PBEsol on r²SCAN geometries predicts that vacancy-mediated migration of W in tantalum nitride [No. 187] (on the Ta sublattice, in a pair with one Ta vacancy) (remark: not checked against measurements) has a solute-vacancy binding energy (positive if they attract) of 0.21 eV. DFT-PBEsol gives silicon [No. 227] (shear plane (111), shear direction [-1-12], remaining stresses zero) a true shear stress (at 21% shear strain) of 10.6 GPa and a true shear stress (at 22.9% shear strain) of 10.8 GPa. scalar-relativistic Hartree-Fock gives a two-atom system of uncharged Sc and Mn in free space (lowest potential curve found, separated-atom asymptote set to zero) (remark: not checked against measurements) an interaction energy (1.8 Å apart) of 5.439 eV and an interaction energy (2 Å apart) of 3.437 eV. DFT (r2SCAN) gives wurtzite Al0.75Sc0.25N with La on 16.7% of the cation sites ((0001) film at -1% biaxial strain, one quasi-random Al28Sc12La8N48 cell, single domain) (remark: not checked against measurements) an elastic constant C11 of 223 GPa, an elastic constant C12 of 131 GPa, an elastic constant C13 of 114 GPa, an elastic constant C33 of 230 GPa and an elastic constant C44 of 61 GPa. DFT (LDA) predicts that wz-GaN:Ca,Zr with 8.33% Ca and 8.33% Zr as percentages of all cation sites ((0001) film, biaxial strain ε = 0%, one quasi-random cation arrangement in a Ga40Ca4Zr4N48 cell) (remark: the same calculation in r2SCAN+rVV10 missed its lab check) has an optical permittivity perpendicular to c of 6.11 and an optical permittivity along c of 6.30. r²SCAN+rVV10 gives Cr-substituted wurtzite AlN (16.7% cation-site substitution) (zero stress, one Al40Cr8N48 SQS supercell, coherent switching path through the planar layered-hexagonal structure) (remark: an electronic state is unsure) a volume per cation site (at the transition state) of 20.07 Å³, a c/a ratio (at the transition state) of 1.313 and a computed band gap (at the transition state) of 0.52 eV. r²SCAN + T-matrix and Boltzmann transport gives a Pt substitutional on Si in zinc-blende silicon carbide (q = +2, defect density 1×10²⁰ cm⁻³, without phonon-carrier scattering) (remark: this method missed its lab check on dopants that give free carriers; the defect's scattering is probably a little low) a lattice thermal conductivity at 300 K (with only the defect's force-constant change) of 341 W/(m K). DFT (r2SCAN) gives a freestanding 0.64-nm-thick (110)-oriented thin film of IrAl [No. 221] (3-atomic-layer slab, ordered N adsorption on the top side at a coverage of 7.9 × 10¹⁴ atoms/cm², conduction along [1-10] at 300 K) (remark: not checked against measurements; the adsorbed layer is unstable against desorbing as molecules) a ballistic conductance per width (Fermi level shifted by -0.2 eV) of 6.30 G₀/nm, a ballistic conductance per width (Fermi level shifted by -0.1 eV) of 6.04 G₀/nm, a ballistic conductance per width (Fermi level shifted by +0.1 eV) of 4.68 G₀/nm and a ballistic conductance per width (Fermi level shifted by +0.2 eV) of 3.99 G₀/nm. transition-state theory on HSE06-D3(BJ)//r²SCAN+rVV10 predicts that tris(acetylacetonato)ruthenium adsorbed on amorphous MoO3 with 4.1 OH per nm² (a model of molybdenum's native oxide) (1.46 nm² cell, gas at 10 Pa) (remark: not checked against measurements; an electron probably moves on adsorption; one patch of a glass that a learned potential made; the adsorbed molecule is an ion) has a log10 of the equilibrium fractional coverage by the intact molecule, ignoring reactions (250 °C) of 0.0. DFT-PBEsol predicts that a-Ir65B35 (melt-and-quench method) (remark: a learned potential made the glass) has a density of 17.8 g/cm³. harmonic transition-state theory on r²SCAN+rVV10//rev-vdW-DF2 gives the reaction CCC* → C2* + C* on Ir(111) (remark: the same calculation in rev-vdW-DF2 missed its lab check on barriers) a log10 of the forward rate constant in s⁻¹ (200 °C) of 2.5, a log10 of the forward rate constant in s⁻¹ (300 °C) of 4.4, a log10 of the forward rate constant in s⁻¹ (400 °C) of 5.7 and a log10 of the backward rate constant in s⁻¹ (300 °C, per site at unit coverages) of -0.8. HSE06 on r²SCAN geometries gives a Ga atom (neighbours O at 1.85, 1.85 and 1.85 Å; nearest metal Ga at 2.80 Å; 1.7 Å from the defect) with the most spin in its sphere at an O vacancy (charge +1; the missing O was bonded to 2 Ga and 2 Zn; nearest metals Ga at 1.7 Å, Zn at 2.0 Å, Ga at 2.5 Å, Zn at 2.7 Å and Zn at 2.9 Å) in amorphous gallium-zinc oxide (1:1 Ga:Zn) (remark: a learned potential made the glass; this form is never the stable one in HSE06) a net s spin on the atom (in its PAW sphere) of 0.100 electrons, a net p spin on the atom (in its PAW sphere) of 0.109 electrons and a net d spin on the atom (in its PAW sphere) of 0.008 electrons. r²SCAN on HSE06 geometries gives a hafnium–oxygen divacancy in hafnium silicate [No. 141] (charge -3, spin 1/2, about Cs symmetry, nucleus: O with 1 Si at 1.63 Å and 2 Hf at 2.12 to 2.29 Å, 3.31 Å from the atom with the most spin, mean of 2 alike) (remark: in a test radical the isotropic part was over 25% off the all-electron value) an isotropic ¹⁷O hyperfine coupling a of -3.49 MHz and an axial ¹⁷O hyperfine coupling b (A∥ = a + 2b) of -1.46 MHz. PBEsol ΔSCF on r²SCAN+rVV10 geometries gives a surface N atom (bonded to 3 H and Si; donating an H bond to Cl, donating 2 H bonds to N; level with the adsorbate-free surface's top heavy atom) beside reacted HCl (split into Cl (with no bond to the surface) and H (on N)) on NH2- and NH-covered beta-phase Si3N4(10-10) (4.5 and 4.5 per nm², respectively) (coverage 0.76 × 10¹⁴ cm⁻²) (remark: its lab check passed, but had no case like this; other products may be lower) a core-level N 1s binding energy (from the vacuum level of the adsorbate-free surface, calibrated to one measured line) of 404.09 eV and a core-level N 1s binding-energy shift (relative to the substrate's own line) of 2.62 eV. DFT (r2SCAN) predicts that a vacancy of O next to a vacancy of O in Si2N2O [Cmc21] (in its lowest form at each charge) (remark: its two charges lie on unlike sites or axes; not checked against measurements) has a transition level above valence band (+2/0) of 0.63 eV, a pressure coefficient of the transition level's height above the valence band (+2/0) of -34 meV/GPa and a pressure coefficient of the transition level's depth below the conduction band (+2/0) of 100 meV/GPa. r²SCAN+rVV10 predicts that In-substituted wurtzite Al0.75Sc0.25N (16.7% cation-site substitution) (stress-free, Al28Sc12In8N48 SQS supercell, one configuration) has a mean Born effective charge of N (perpendicular to c) of -2.73 e and a mean Born effective charge of N (along c) of -2.89 e.